Simulation summary

According to DD-PBE0 on HSE06 geometries, a vacancy of Si in α-quartz SiO2 (P3221) (charge -3, spin 1/2, about C1 symmetry) (remark: HSE06, which gave the structure, may spread the hole too far) has a net spin magnetization summed over all O sites of 0.99 electrons and a net spin magnetization summed over all Si sites of 0.01 electrons.